First-principles data

| Formula | Space group | expt. | Functional | Result |
|---|---|---|---|---|
| ZrTe₄ | P4/mcc | - | Boltzmann equation in r2SCAN+rVV10 | share of the lattice thermal conductivity that is tunnelling between modes at 300 K by the Boltzmann equation in r2SCAN 1.67 %; mean width of the phonons, as a share of their frequency, at 300 K by the Boltzmann equation in r2SCAN 1.31 % |
| ordered SrSe₀.₇₅S₀.₂₅ | R3̄m | - | Boltzmann equation in r2SCAN+rVV10 | share of the lattice thermal conductivity that is tunnelling between modes at 300 K by the Boltzmann equation in r2SCAN 2.00 %; ratio of the best direction's lattice thermal conductivity to the worst's at 300 K by the Boltzmann equation in r2SCAN 1.09; lattice thermal conductivity in its worst direction at 300 K by the Boltzmann equation in r2SCAN 8.32 W/(m K); mean width of the phonons, as a share of their frequency, at 300 K by the Boltzmann equation in r2SCAN 0.80 %; mean lattice thermal conductivity at 300 K by the Boltzmann equation in r2SCAN 8.83 W/(m K); mean lattice thermal conductivity in r2SCAN with dispersion forces at 300 K in grains of 20 nm 3.35 W/(m K) |
| BaTe3 | P-421m | - | Boltzmann equation in r2SCAN | share of the lattice thermal conductivity that is tunnelling between modes at 300 K by the Boltzmann equation in r2SCAN 13.26 %; ratio of the best direction's lattice thermal conductivity to the worst's at 300 K by the Boltzmann equation in r2SCAN 1.17; lattice thermal conductivity in its worst direction at 300 K by the Boltzmann equation in r2SCAN 0.59 W/(m K); mean width of the phonons, as a share of their frequency, at 300 K by the Boltzmann equation in r2SCAN 3.63 %; mean lattice thermal conductivity in r2SCAN at 300 K 0.60 W/(m K) |
| GeSe₂ | I4̄2d | - | Boltzmann equation in r2SCAN | share of the lattice thermal conductivity that is tunnelling between modes at 300 K by the Boltzmann equation in r2SCAN 1.83 %; ratio of the best direction's lattice thermal conductivity to the worst's at 300 K by the Boltzmann equation in r2SCAN 1.34; lattice thermal conductivity in its worst direction at 300 K by the Boltzmann equation in r2SCAN 3.42 W/(m K); mean width of the phonons, as a share of their frequency, at 300 K by the Boltzmann equation in r2SCAN 0.91 %; mean lattice thermal conductivity at 300 K by the Boltzmann equation in r2SCAN 3.80 W/(m K) |
| Cr4GeSe8 | F-43m | - | Boltzmann equation in r2SCAN | share of the lattice thermal conductivity that is tunnelling between modes at 300 K by the Boltzmann equation in r2SCAN 1.70 %; mean width of the phonons, as a share of their frequency, at 300 K by the Boltzmann equation in r2SCAN 0.88 % |
| AlSiCN | Pmn2₁ | - | Boltzmann equation in r2SCAN | share of the lattice thermal conductivity that is tunnelling between modes at 300 K by the Boltzmann equation in r2SCAN 0.04 %; ratio of the best direction's lattice thermal conductivity to the worst's at 300 K by the Boltzmann equation in r2SCAN 1.23; lattice thermal conductivity in its worst direction at 300 K by the Boltzmann equation in r2SCAN 240.17 W/(m K); mean width of the phonons, as a share of their frequency, at 300 K by the Boltzmann equation in r2SCAN 0.17 %; mean lattice thermal conductivity in r2SCAN at 300 K 259.1 W/(m K) |
| Y2SiTe | R-3m | - | Boltzmann equation in r2SCAN+rVV10 | share of the lattice thermal conductivity that is tunnelling between modes at 300 K by the Boltzmann equation in r2SCAN 0.37 %; mean width of the phonons, as a share of their frequency, at 300 K by the Boltzmann equation in r2SCAN 0.46 % |
| cubic CdSe | F4̄3m | CdSe (P63mc): thermal conductivity = 0.063 W/(cm K) (300 K) | Boltzmann equation in r2SCAN+rVV10 | share of the lattice thermal conductivity that is tunnelling between modes at 300 K by the Boltzmann equation in r2SCAN 2.08 %; ratio of the best direction's lattice thermal conductivity to the worst's at 300 K by the Boltzmann equation in r2SCAN 1.00; lattice thermal conductivity in its worst direction at 300 K by the Boltzmann equation in r2SCAN 6.96 W/(m K); mean width of the phonons, as a share of their frequency, at 300 K by the Boltzmann equation in r2SCAN 2.57 %; mean lattice thermal conductivity at 300 K by the Boltzmann equation in r2SCAN 6.96 W/(m K) |
| wurtz-stannite GaCd₂AgS₄ | - | - | Boltzmann equation in r2SCAN | share of the lattice thermal conductivity that is tunnelling between modes at 300 K by the Boltzmann equation in r2SCAN 5.36 %; ratio of the best direction's lattice thermal conductivity to the worst's at 300 K by the Boltzmann equation in r2SCAN 1.12; lattice thermal conductivity in its worst direction at 300 K by the Boltzmann equation in r2SCAN 1.81 W/(m K); mean width of the phonons, as a share of their frequency, at 300 K by the Boltzmann equation in r2SCAN 2.21 %; mean lattice thermal conductivity in r2SCAN at 300 K 1.93 W/(m K) |
| CrMgLuS₄ | Imma | - | Boltzmann equation in r2SCAN | share of the lattice thermal conductivity that is tunnelling between modes at 300 K by the Boltzmann equation in r2SCAN 1.89 %; mean width of the phonons, as a share of their frequency, at 300 K by the Boltzmann equation in r2SCAN 0.89 % |
| ScLa₃O₆ | R3̄ | - | Boltzmann equation in r2SCAN | share of the lattice thermal conductivity that is tunnelling between modes at 300 K by the Boltzmann equation in r2SCAN 8.00 %; ratio of the best direction's lattice thermal conductivity to the worst's at 300 K by the Boltzmann equation in r2SCAN 1.14; lattice thermal conductivity in its worst direction at 300 K by the Boltzmann equation in r2SCAN 4.90 W/(m K); mean width of the phonons, as a share of their frequency, at 300 K by the Boltzmann equation in r2SCAN 2.70 %; mean lattice thermal conductivity in r2SCAN at 300 K 5.35 W/(m K) |
| AgBe2GaSe4 | I-42m | - | Boltzmann equation in r2SCAN | share of the lattice thermal conductivity that is tunnelling between modes at 300 K by the Boltzmann equation in r2SCAN 1.63 %; ratio of the best direction's lattice thermal conductivity to the worst's at 300 K by the Boltzmann equation in r2SCAN 1.26; lattice thermal conductivity in its worst direction at 300 K by the Boltzmann equation in r2SCAN 4.77 W/(m K); mean width of the phonons, as a share of their frequency, in r2SCAN at 300 K 1.1 %; mean lattice thermal conductivity at 300 K by the Boltzmann equation in r2SCAN 5.60 W/(m K) |
| AlCa₃N₃ | P2₁/c | - | Boltzmann equation in r2SCAN | share of the lattice thermal conductivity that is tunnelling between modes at 300 K by the Boltzmann equation in r2SCAN 21.11 %; ratio of the best direction's lattice thermal conductivity to the worst's at 300 K by the Boltzmann equation in r2SCAN 1.09; lattice thermal conductivity in its worst direction at 300 K by the Boltzmann equation in r2SCAN 3.23 W/(m K); mean width of the phonons, as a share of their frequency, at 300 K by the Boltzmann equation in r2SCAN 2.50 %; mean lattice thermal conductivity in r2SCAN at 300 K 3.32 W/(m K) |
| SnMg₂GeN₄ | Pmn2₁ | - | Boltzmann equation in r2SCAN | share of the lattice thermal conductivity that is tunnelling between modes at 300 K by the Boltzmann equation in r2SCAN 0.33 %; ratio of the best direction's lattice thermal conductivity to the worst's at 300 K by the Boltzmann equation in r2SCAN 1.40; lattice thermal conductivity in its worst direction at 300 K by the Boltzmann equation in r2SCAN 42.19 W/(m K); mean width of the phonons, as a share of their frequency, at 300 K by the Boltzmann equation in r2SCAN 0.39 %; mean lattice thermal conductivity at 300 K by the Boltzmann equation in r2SCAN 51.97 W/(m K) |
| Li₃SbO₄ | P2/c | - | Boltzmann equation in r2SCAN+rVV10 | share of the lattice thermal conductivity that is tunnelling between modes at 300 K by the Boltzmann equation in r2SCAN 9.63 %; ratio of the best direction's lattice thermal conductivity to the worst's at 300 K by the Boltzmann equation in r2SCAN 1.38; lattice thermal conductivity in its worst direction at 300 K by the Boltzmann equation in r2SCAN 4.41 W/(m K); mean width of the phonons, as a share of their frequency, at 300 K by the Boltzmann equation in r2SCAN 3.33 %; mean lattice thermal conductivity in r2SCAN with dispersion forces at 300 K 5.12 W/(m K) |
| Cd3ZnSe4 | I-42m | - | Boltzmann equation in r2SCAN+rVV10 | share of the lattice thermal conductivity that is tunnelling between modes at 300 K by the Boltzmann equation in r2SCAN 2.45 %; ratio of the best direction's lattice thermal conductivity to the worst's at 300 K by the Boltzmann equation in r2SCAN 1.09; lattice thermal conductivity in its worst direction at 300 K by the Boltzmann equation in r2SCAN 4.44 W/(m K); mean width of the phonons, as a share of their frequency, at 300 K by the Boltzmann equation in r2SCAN 2.39 %; mean lattice thermal conductivity in r2SCAN with dispersion forces at 300 K 4.7 W/(m K) |